DFT results

formula; system; theory; remark; result
Ga2O3 with an amorphous structure; Ga atom (bonded to 4 O at 1.82 to 1.88 Å) (the higher in coupling of 2 such), defect-free, quenched sample 6; HSE06 on r2SCAN geometries; "such values missed their lab check; a learned potential made the glass"; ⁷¹Ga QCC (C_Q) 13.8 MHz
Ga-Zn-O in the amorphous phase (Ga:Zn at. ratio 5:1); "Ga atom (bonded to 3 O; to 4 O without the defect; 1.77 Å from the defect) at an O vacancy (charge 0; the missing O was bonded to 3 Ga; nearest metals Ga at 1.5 Å, Ga at 1.8 Å, Ga at 2.4 Å, Zn at 3.2 Å and Ga at 3.5 Å)"; LAK on r2SCAN geometries; "such values missed their lab check; a learned potential made the glass"; ⁷¹Ga QCC (C_Q) 16.6 MHz
amorphous InGaZnO_x (In/Ga/Zn molar ratio 2/3/1); Ga atom (bonded to 4 O at 1.86 to 1.90 Å), defect-free, quenched sample 5; HSE06 on r2SCAN geometries; "such values missed their lab check; a learned potential made the glass; the sign means little, as η is near 1"; ⁷¹Ga QCC (C_Q) -13.7 MHz
amorphous In-Ga oxide (In:Ga = 2:1); "Ga atom (bonded to 5 O; 3.70 Å from the defect) at interstitial H (charge -1; as a hydroxyl; nearest metals In at 2.1 Å, In at 2.4 Å, In at 2.4 Å, In at 2.7 Å and In at 2.8 Å)"; r2SCAN; "such values missed their lab check; a learned potential made the glass; the structure isn't a minimum in HSE06; it may ionize in a larger cell; metals trap two of the electrons, and in HSE06 such forms are almost never as stable as charge +1"; "⁷¹Ga QCC (C_Q) -26.7 MHz; asymmetry parameter of the nuclear quadrupole interaction 0.47"
In-Ga-O in the amorphous phase (In:Ga at. ratio 1:1); "Ga atom (bonded to 5 O; 3.75 Å from the defect) at an O vacancy (charge 0; the missing O was bonded to 2 In and 2 Ga; nearest metals Ga at 1.3 Å, In at 1.9 Å, In at 2.2 Å, Ga at 2.6 Å and Ga at 3.6 Å)"; LAK on r2SCAN geometries; "such values missed their lab check; a learned potential made the glass"; ⁷¹Ga QCC (C_Q) -16.4 MHz
amorphous InGaZnO_x (In/Ga/Zn molar ratio 1/3/6); "Ga atom (bonded to 4 O; to 5 O without the defect; 3.27 Å from the defect) at two interstitial H from a split H2 (charge 0; as one H on metal and a hydroxyl; the metals nearest to either H are Zn at 1.7 Å, Zn at 1.8 Å, Ga at 2.3 Å, Zn at 2.5 Å and In at 2.7 Å)"; LAK on r2SCAN geometries; "such values missed their lab check; a learned potential made the glass"; ⁷¹Ga QCC (C_Q) 30.6 MHz
amorphous InGaZnO_x (In/Ga/Zn molar ratio 3/2/1); "Ga atom (bonded to 4 O; 2.35 Å from the defect) at interstitial H (charge -1; as a hydroxyl; nearest metals Ga at 2.3 Å, Zn at 2.6 Å, In at 2.7 Å, Ga at 2.7 Å and Ga at 3.0 Å)"; HSE06 on r2SCAN geometries; "such values missed their lab check; a learned potential made the glass; it may ionize in a larger cell; metals trap two of the electrons, and in HSE06 such forms are almost never as stable as charge +1"; ⁷¹Ga QCC (C_Q) -16.9 MHz
Ga-Zn-O in the amorphous phase (Ga:Zn at. ratio 1:2); "Ga atom (with a share of the trapped electrons; neighbours O at 1.87, 1.89 and 1.99 Å; nearest metal Zn at 2.40 Å; 1.77 Å from the defect) at an O vacancy with one H 3.8 Å away (charge -1; as H on metal; the missing O was bonded to 2 Ga and 1 Zn; the metals nearest to the vacant site are Zn at 1.7 Å, Ga at 1.8 Å, Zn at 2.1 Å, Zn at 2.4 Å and Zn at 2.8 Å)"; LAK on r2SCAN geometries; "such values missed their lab check; a learned potential made the glass; metals trap two of the electrons, and in HSE06 such forms are almost never as stable as charge +1"; "⁷¹Ga QCC (C_Q) -28.9 MHz; asymmetry parameter of the nuclear quadrupole interaction 0.64"
amorphous InGaZnO4; "Ga atom (neighbours O at 1.89, 1.91, 1.94 and 1.99 Å; H at 1.67 Å; nearest metal Ga at 2.88 Å; 1.67 Å from the defect) at interstitial H (charge -1; as H on metal; nearest metals Ga at 1.7 Å, Zn at 1.7 Å, Zn at 2.7 Å, Ga at 3.3 Å and Ga at 3.3 Å)"; LAK on r2SCAN geometries; "such values missed their lab check; a learned potential made the glass; usually not the lowest form at this charge; includes a lasting rearrangement of the glass"; "⁷¹Ga QCC (C_Q) 17.8 MHz; asymmetry parameter of the nuclear quadrupole interaction 0.38"
amorphous Ga-Zn oxide (Ga:Zn = 2:1); "Ga atom (bonded to 4 O; 3.70 Å from the defect) at an O vacancy (charge 0; the missing O was bonded to 2 Ga and 1 Zn; nearest metals Ga at 1.4 Å, Zn at 1.7 Å, Ga at 1.8 Å, Zn at 3.3 Å and Ga at 3.5 Å)"; HSE06 on r2SCAN geometries; "such values missed their lab check; a learned potential made the glass"; ⁷¹Ga QCC (C_Q) 8.1 MHz
Ga-Zn-O in the amorphous phase (Ga:Zn at. ratio 1:5); "Ga atom (bonded to 4 O; 3.60 Å from the defect) at an O vacancy holding two H (charge +2; as one H on metal and a hydroxyl; the missing O was bonded to 2 Ga and 1 Zn; nearest metals Ga at 1.7 Å, Zn at 2.0 Å, Ga at 2.9 Å, Zn at 3.0 Å and Ga at 3.3 Å)"; LAK on r2SCAN geometries; "such values missed their lab check; a learned potential made the glass"; ⁷¹Ga QCC (C_Q) -10.5 MHz
amorphous InGaZnO_x (In/Ga/Zn molar ratio 1/1/4); "Ga atom (bonded to 4 O; 3.76 Å from the defect) at an O vacancy holding one H (charge -1; as H on metal; the missing O was bonded to 1 Ga and 2 Zn; nearest metals Zn at 1.4 Å, Ga at 1.8 Å, Zn at 2.0 Å, Zn at 3.4 Å and In at 3.6 Å)"; LAK on r2SCAN geometries; "such values missed their lab check; a learned potential made the glass; it may ionize in a larger cell; metals trap two of the electrons, and in HSE06 such forms are almost never as stable as charge +1"; ⁷¹Ga QCC (C_Q) 12.7 MHz
In-Ga-O in the amorphous phase (In:Ga at. ratio 1:5); "Ga atom (bonded to 4 O; 2.88 Å from the defect) at interstitial H (charge +1; as a hydroxyl; nearest metals Ga at 2.4 Å, Ga at 2.6 Å, Ga at 2.9 Å, Ga at 2.9 Å and In at 3.1 Å)"; r2SCAN; "such values missed their lab check; a learned potential made the glass; includes a lasting rearrangement of the glass"; "⁷¹Ga QCC (C_Q) 22.0 MHz; asymmetry parameter of the nuclear quadrupole interaction 0.29"
amorphous Ga-Zn oxide (Ga:Zn = 1:1); "Ga atom (bonded to 4 O; to 5 O without the defect; 3.81 Å from the defect) at an O vacancy (charge 0; the missing O was bonded to 4 Zn; nearest metals Zn at 1.8 Å, Zn at 1.8 Å, Zn at 1.9 Å, Zn at 3.0 Å and Ga at 3.3 Å)"; LAK on r2SCAN geometries; "such values missed their lab check; a learned potential made the glass"; ⁷¹Ga QCC (C_Q) 17.2 MHz
amorphous InGaZnO_x (In/Ga/Zn molar ratio 2/1/3); "Ga atom (bonded to 4 O; 3.11 Å from the defect) at interstitial H (charge -1; as a hydroxyl; nearest metals Zn at 2.6 Å, Zn at 2.6 Å, In at 2.6 Å, In at 2.8 Å and In at 2.8 Å)"; LAK on r2SCAN geometries; "such values missed their lab check; a learned potential made the glass; it may ionize in a larger cell; metals trap two of the electrons, and in HSE06 such forms are almost never as stable as charge +1; includes a lasting rearrangement of the glass; the sign means little, as η is near 1"; ⁷¹Ga QCC (C_Q) 13.4 MHz
amorphous InGaZnO_x (In/Ga/Zn molar ratio 1/4/1); "Ga atom (bonded to 6 O; 3.77 Å from the defect) at interstitial H (charge +1; as a hydroxyl; nearest metals Ga at 2.5 Å, Ga at 2.6 Å, Ga at 2.6 Å, Ga at 3.1 Å and Ga at 3.2 Å)"; HSE06 on r2SCAN geometries; "such values missed their lab check; a learned potential made the glass"; ⁷¹Ga QCC (C_Q) 21.5 MHz
amorphous InGaZnO_x (In/Ga/Zn molar ratio 3/1/1); "Ga atom (neighbours O at 1.83, 1.88, 2.08 and 2.25 Å; H at 1.66 Å; nearest metal In at 3.09 Å; 1.66 Å from the defect) at an O vacancy holding one H (charge +1; as H on metal; the missing O was bonded to 2 In and 1 Ga; nearest metals Ga at 1.8 Å, In at 2.1 Å, In at 2.6 Å, In at 3.2 Å and In at 3.7 Å)"; HSE06 on r2SCAN geometries; "such values missed their lab check; a learned potential made the glass"; "⁷¹Ga QCC (C_Q) 21.4 MHz; asymmetry parameter of the nuclear quadrupole interaction 0.61"
amorphous InGaZnO_x (In/Ga/Zn molar ratio 1/2/1); Ga atom (bonded to 5 O at 1.91 to 2.00 Å), defect-free, quenched sample 8; HSE06 on r2SCAN geometries; "such values missed their lab check; a learned potential made the glass"; ⁷¹Ga QCC (C_Q) 23.2 MHz
amorphous InGaZnO_x (In/Ga/Zn molar ratio 2/1/1); Ga atom (bonded to 4 O at 1.86 to 1.92 Å), defect-free, quenched sample 8; r2SCAN; "such values missed their lab check; a learned potential made the glass"; "⁷¹Ga QCC (C_Q) 14.8 MHz; asymmetry parameter of the nuclear quadrupole interaction 0.81"
In-Ga-O in the amorphous phase (In:Ga at. ratio 1:2); "Ga atom (bonded to 4 O; 3.28 Å from the defect) at an O vacancy with two H 3.5 and 4.1 Å away (charge 0; as two H on metals; the missing O was bonded to 1 In and 2 Ga; the metals nearest to the vacant site are Ga at 2.0 Å, In at 2.0 Å, Ga at 2.3 Å, In at 3.0 Å and In at 3.5 Å)"; HSE06 on r2SCAN geometries; "such values missed their lab check; a learned potential made the glass; the sign means little, as η is near 1"; ⁷¹Ga QCC (C_Q) 13.7 MHz
amorphous In-Ga oxide (In:Ga = 3:1); "Ga atom (bonded to 5 O; 3.91 Å from the defect) at an O vacancy holding one H (charge +1; as H on metal; the missing O was bonded to 4 In; nearest metals In at 1.9 Å, In at 2.3 Å, In at 2.6 Å, In at 2.8 Å and In at 3.3 Å)"; r2SCAN; "such values missed their lab check; a learned potential made the glass"; "⁷¹Ga QCC (C_Q) 22.5 MHz; asymmetry parameter of the nuclear quadrupole interaction 0.36"
amorphous InGaZnO_x (In/Ga/Zn molar ratio 4/1/1); "Ga atom (bonded to 4 O; 2.44 Å from the defect) at an O vacancy with one H 4.0 Å away (charge -1; as H on metal; the missing O was bonded to 4 In; the metals nearest to the vacant site are In at 1.7 Å, In at 1.9 Å, In at 2.0 Å, Zn at 3.7 Å and Ga at 3.8 Å)"; r2SCAN; "such values missed their lab check; a learned potential made the glass; metals trap two of the electrons, and in HSE06 such forms are almost never as stable as charge +1"; "⁷¹Ga QCC (C_Q) 14.6 MHz; asymmetry parameter of the nuclear quadrupole interaction 0.54"
amorphous InGaZnO_x (In/Ga/Zn molar ratio 3/1/2); "Ga atom (bonded to 4 O; 3.94 Å from the defect) at interstitial H (charge -1; as a hydroxyl; nearest metals Ga at 2.4 Å, Ga at 2.5 Å, In at 2.6 Å, In at 2.7 Å and Zn at 3.2 Å)"; r2SCAN; "such values missed their lab check; a learned potential made the glass; it may ionize in a larger cell; metals trap two of the electrons, and in HSE06 such forms are almost never as stable as charge +1"; "⁷¹Ga QCC (C_Q) -15.7 MHz; asymmetry parameter of the nuclear quadrupole interaction 0.52"